Formula	Symmetry	Case	Method	Remark	Result	experiment
ordered Ge0.7Si0.3	R3m	-	MACE-MPA-0 (machine-learned potential)	-	lowest optical phonon at the zone centre (negative if imaginary) 52.41 cm⁻¹	-
Ar (argon)	Pm-3n	-	vdW-DF2	doubtful: the pseudopotential, basis or grid may have caused an error	lowest optical phonon at the zone centre (negative if imaginary) -56.67 cm⁻¹	-
Na6OS2	P-3m1	-	DFT (PBEsol)	-	lowest optical phonon at the zone centre (negative if imaginary) -81.25 cm⁻¹; mean electronic relative permittivity 3.973; long-wavelength refractive index (mean over directions) 1.993; birefringence (extraordinary less ordinary index) 0.009	-
Cs2SrZn2S4	C2/m	-	DFT (r2SCAN)	-	lowest optical phonon at the zone centre (negative if imaginary) 44.77 cm⁻¹; mean electronic relative permittivity 4.123; long-wavelength refractive index (mean over directions) 2.031	-
rocksalt indium monoselenide	Fm-3m	ε_[001] = +1%, uniaxial	DFT (r2SCAN)	-	lowest optical phonon at the zone centre (negative if imaginary) 76.20 cm⁻¹	-
BeS (beryllium sulfide)	P-3m1	(0001) in-plane biaxial strain of -3%	HSE06+D3	-	lowest optical phonon at the zone centre (negative if imaginary) 176.8 cm⁻¹	-
2-manganese tetraphosphide	P-1	(010) in-plane biaxial strain of +2%	DFT (PBEsol)	-	lowest optical phonon at the zone centre (negative if imaginary) 160.9 cm⁻¹	-
AsSAt	P21/m	-	PET-MAD-S 1.6 (machine-learned potential)	doubtful: it relaxed to a cell whose proportions differ from the given one's by over 8%	lowest optical phonon at the zone centre (negative if imaginary) -87.93 cm⁻¹	-
Ta2SiC	P63/mmc	-	DFT (PBEsol)	-	lowest optical phonon at the zone centre (negative if imaginary) 84.17 cm⁻¹	-
ordered TaNbGe0.5Si0.5	P4mm	-	hybrid DFT (HSE06)	-	lowest optical phonon at the zone centre (negative if imaginary) 71.85 cm⁻¹	-
CaIrB	P-6m2	-	DFT (PBEsol)	-	lowest optical phonon at the zone centre (negative if imaginary) 133.0 cm⁻¹; resistivity from phonons at 300 K (in the basal plane) 9.922 μΩ cm; resistivity from phonons at 300 K (along c) 39.49 μΩ cm; electron-phonon coupling constant λ 0.301; electrons' mean free path at 300 K 12.43 nm	-
AgZnInS3	Cm	-	hybrid DFT (HSE06)	-	lowest optical phonon at the zone centre (negative if imaginary) 44.21 cm⁻¹	-
Bi2Sc2AlN5	R3m	-	DFT (PBEsol)	-	lowest optical phonon at the zone centre (negative if imaginary) 43.21 cm⁻¹	-
Rb3TeF	Pm-3m	-	hybrid DFT (HSE06)	-	lowest optical phonon at the zone centre (negative if imaginary) 46.99 cm⁻¹	-
ZrVSb	I4/mmm	-	SevenNet-l3i5 (machine-learned potential)	-	lowest optical phonon at the zone centre (negative if imaginary) 96.30 cm⁻¹	-
La3Zn2Ge	Cmmm	-	hybrid DFT (HSE06)	-	lowest optical phonon at the zone centre (negative if imaginary) 19.80 cm⁻¹	-
Fe4Al3	I4/mmm	+3% uniaxial strain along [001]	DFT (PBEsol)	-	lowest optical phonon at the zone centre (negative if imaginary) 123.0 cm⁻¹	-
BaWSe4	I41/a	-	DFT (PBEsol)	-	lowest optical phonon at the zone centre (negative if imaginary) -25.92 cm⁻¹	-
LaPtGe2Al	I4mm	fixed LaPtGe2Si cell	DFT (PBEsol)	-	lowest optical phonon at the zone centre (negative if imaginary) 77.48 cm⁻¹	-
La2YFe3Si6	C2/m	-	DFT (PBEsol)	-	lowest optical phonon at the zone centre (negative if imaginary) 104.6 cm⁻¹	-
CdY2PbO6	R3	fixed CdBi2PbO6 cell	DFT (r2SCAN)	-	lowest optical phonon at the zone centre (negative if imaginary) 85.13 cm⁻¹	-
Tl2SiCl6	Fm-3m	-	DFT (r2SCAN)	-	lowest optical phonon at the zone centre (negative if imaginary) 32.65 cm⁻¹	-
ordered Fe3Al0.5Ga0.5Si2	I4/mmm	+3% strain along [001], no Poisson relaxation	DFT (PBEsol)	-	lowest optical phonon at the zone centre (negative if imaginary) 128.6 cm⁻¹	-
B19 MoIr	Pmma	-	HSEsol	-	lowest optical phonon at the zone centre (negative if imaginary) 39.79 cm⁻¹	-
BaPb3Ga4O10	P1	-	DFT (r2SCAN)	-	lowest optical phonon at the zone centre (negative if imaginary) 30.76 cm⁻¹; mean electronic relative permittivity 4.465; long-wavelength refractive index (mean over directions) 2.113	-
La2Ag4ZnIn3	Amm2	sheared by +4.5% between the [100] and [010] axes	DFT (PBEsol)	-	lowest optical phonon at the zone centre (negative if imaginary) 15.57 cm⁻¹	-
WSi5C6	P3m1	-	DFT (PBEsol)	-	lowest optical phonon at the zone centre (negative if imaginary) 73.64 cm⁻¹	-
CaRh2GaSi	I4mm	at 15 GPa	DFT (r2SCAN)	-	lowest optical phonon at the zone centre (negative if imaginary) 172.0 cm⁻¹	-
MgCdHg4Te6	P3m1	(0001) in-plane biaxial strain of +1.5%	GAM	-	lowest optical phonon at the zone centre (negative if imaginary) 14.87 cm⁻¹	-
4H-zinc sulfide	P6_3mc	ε_[11-20] = +2%, uniaxial	DFT (PBEsol)	-	lowest optical phonon at the zone centre (negative if imaginary) 54.72 cm⁻¹; mean electronic relative permittivity 6.069; long-wavelength refractive index (mean over directions) 2.463	unstrained ZnS (ZnS type): electronic permittivity 5.07; unstrained ZnS (phase not stated): refractive index 2.368 (single crystal, at 589.3 nm, 300 K)
Au4AgIn	C2/m	-	DFT (PBEsol)	-	lowest optical phonon at the zone centre (negative if imaginary) 54.83 cm⁻¹; electron-phonon coupling constant λ 0.360; electrons' mean free path at 300 K 13.66 nm	-
NiAl (nickel monoaluminide)	P2_13	-	DFT (r2SCAN)	-	lowest optical phonon at the zone centre (negative if imaginary) 165.6 cm⁻¹	-